C20H40Cl2CoN8O6 in P-1 / r2SCAN+rVV10 shifted to the HSE06 gap / refractive index for 589 nm light polarised at an angle of 29° to the a-axis: 1.54 / 589 nm refractive index for polarization 15° off the c-axis: 1.57 / real part of the refractive index at 589 nm with the electric field 27° off the b axis: 1.62
Na5Nd4Si4O16F in I-4 / r2SCAN shifted to the HSE06 gap / refractive index at 589 nm (E ⊥ c): 1.73 / n$_{c}$(589 nm): 1.72
trigonal La$_{2}$WTe$_{6}$O$_{18}$ in P3c1, No. 158 / r2SCAN+rVV10 shifted to the HSE06 gap / refractive index at 589 nm (E ⊥ c): 2.25 / n$_{c}$(589 nm): 2.17
monoclinic LiVO$_{2}$ in C2/m, No. 12 / r2SCAN+U shifted to the HSE06 gap / 589 nm refractive index for polarization 9° off the c-axis: 1.96 / refractive index at 589 nm for light polarized almost perpendicular to the bc plane: 2.17 / refractive index n along [010] at λ = 589 nm: 2.61
orthorhombic EuLuAgTe$_{3}$ in Cmcm, No. 63 / r2SCAN+rVV10 shifted to the HSE06 gap / refractive index n$_{a}$ at 589 nm: 3.01 / refractive index n along [010] at λ = 589 nm: 3.10 / n$_{c}$(589 nm): 3.06
K2NpGeS4 in P2/m / r2SCAN+rVV10 shifted to the HSE06 gap / refractive index at 589 nm for light polarized nearly perpendicular to the ab plane: 2.39 / refractive index n along [010] at λ = 589 nm: 2.64 / refractive index for 589 nm light polarised at an angle of 5° to the a-axis: 2.91
monoclinic Rb$_{2}$Pb$_{2}$Te$_{2}$S in C2/m, No. 12 / r2SCAN shifted to the HSE06 gap+SOC / refractive index for 589 nm light polarised at an angle of 16° to the a-axis: 2.46 / refractive index n along [010] at λ = 589 nm: 2.81 / 589 nm refractive index for polarization 46° off the c-axis: 2.96
monoclinic C$_{15}$H$_{17}$O$_{4}$P in P2$_{1}$, No. 4 / r2SCAN+rVV10 shifted to the HSE06 gap / refractive index n along [010] at λ = 589 nm: 1.67 / refractive index for 589 nm light polarised at an angle of 32° to the a-axis: 1.81 / 589 nm refractive index for polarization 21° off the c-axis: 1.84
Hg4As2O7 in Pnma / r2SCAN shifted to the HSE06 gap / refractive index n$_{a}$ at 589 nm: 2.24 / refractive index n along [010] at λ = 589 nm: 2.35 / n$_{c}$(589 nm): 2.19
tetragonal Li$_{6}$CuCl$_{8}$ in I4/mmm, No. 139 / r2SCAN shifted to the HSE06 gap / refractive index at 589 nm (E ⊥ c): 1.76 / n$_{c}$(589 nm): 1.82
tetragonal Rb$_{2}$TcBr$_{5}$Cl in I4mm, No. 107 / r2SCAN+rVV10 shifted to the HSE06 gap / refractive index at 589 nm (E ⊥ c): 2.20 / n$_{c}$(589 nm): 2.12
monoclinic C$_{12}$H$_{22}$CaO$_{14}$ in C2, No. 5 / r2SCAN+rVV10 shifted to the HSE06 gap / refractive index for 589 nm light polarised at an angle of 24° to the a-axis: 1.55 / refractive index n along [010] at λ = 589 nm: 1.60 / 589 nm refractive index for polarization 13° off the c-axis: 1.65